## LuBi2O4Br (space group #123)
r²SCAN results
bulk modulus: 77 GPa

## V3B2 (space group #127)
r²SCAN results
bulk modulus: 270 GPa

## ZrTaN3 (space group #73)
r²SCAN results
bulk modulus: 258 GPa

## HoMgCu (space group #189)
r²SCAN results
bulk modulus: 66 GPa

## ordered CdTe0.2Se0.8 (space group #156)
r2SCAN+rVV10 results
bulk modulus: 51 GPa

## cubic RuO4
r2SCAN+rVV10 results
bulk modulus: 17 GPa

## LuNi4B (space group #191)
r2SCAN+rVV10 results
bulk modulus: 189 GPa

## CdIBr (space group #160)
r2SCAN+rVV10 results
bulk modulus: 20 GPa